Calculated properties

HSE06@PBE gives S (#154) ((0001) biaxial strain, ε = +1.5%) a calculated minimum direct energy gap of 3.189 eV.

BLYP gives a sheet of NbSnS4 a DOS near EF (about ±0.2 eV) of 0.477 states/eV per atom.

DFT-PBEsol gives ordered Mg0.5Zn0.5Co2O4 (#216) a volume of 9.4 Å^3/atom.

DFT-PBE gives VWO4 (#65) (lattice fixed to that of TiVO4) a magnetic moment of 0.37 μB/atom.

DFT-PBEsol predicts that ordered Zn3P0.5As1.5 (#166) has a volume of 19.3 Å^3/atom.

DFT-PBE gives MoWNb (#156) ((0001) biaxial strain, ε = -2%) a Fermi velocity averaged over the Fermi surface of 7.649 10⁵ m/s.

MACE-MPA-0 (machine-learned potential) predicts that Nb2TaC3 (#164) has a wavenumber of the lowest-lying optical phonon at the Brillouin zone centre (negative if imaginary) of 100.4 1/cm.

revTPSS gives CrTiCN (R3m) (remark: not the ground state) a DOS near EF (about ±0.2 eV) of 0.511 states/eV per atom, a Fermi velocity averaged over the Fermi surface of 3.352 10⁵ m/s, a spin polarization near the Fermi level of 42.31 % and a maximum spin magnetic moment on a single atom of 2.181 μB.

HSE06@PBE predicts that Li6SbBi (#166) ((0001) biaxial strain, ε = +0.5%) has a calculated minimum direct energy gap of 1.672 eV.

DFT (LDA) predicts that Ti2ZrSr3O9 (#164) (ε_[0001] = +1.5%, uniaxial) has a unit-cell edge length a of 5.544 Å, a c lattice constant of 6.943 Å, a ρ_calc of 5.336 g/cm^3, an avg. NN distance rNN of 2.102 Å, a shortest bond length from Sr to its first coordination sphere of 2.737 Å and a longest center-to-vertex distance in the Sr coordination polyhedron of 2.924 Å.

DFT-r2SCAN predicts that a freestanding sheet of CoBrCl has a maximum spin magnetic moment on a single atom of 2.600 μB.

rigid-ion Morse (force field) gives ordered Sn0.25Ge0.25Si0.5O2 (#47) an energy relative to the Immm ordering of 4.137 meV atom⁻¹.

DFT-PBEsol gives W2TaTi (#164) (ε_[11-20] = +2%, uniaxial) a DOS near EF (about ±0.4 eV) of 1.001 states/eV per atom, an E_strain of 3.744 meV atom⁻¹ and a uniaxial stress (tension positive) of 3.824 GPa.

HSE06@PBE gives Au2AsPO8 (C2) (+1% biaxial strain in the (001) plane) a calculated bandgap energy of 3.48 eV.

DFT-PBE gives rock-salt CaSe (ε_[110] = -0.75%, uniaxial) a ρ_calc of 3.744 g/cm^3, an avg. NN distance rNN of 2.975 Å, a shortest bond length from Se to its first coordination sphere of 2.975 Å, a longest center-to-vertex distance in the Se coordination polyhedron of 2.984 Å and an average lateral strain of 0.186 %. When unstrained CaSe (Fm-3m) is measured, the density is 3.82 g/cm³.

DFT (LDA) gives ordered InGa0.5Al0.5O3 (#8) an electron effective mass of 0.21 m_e.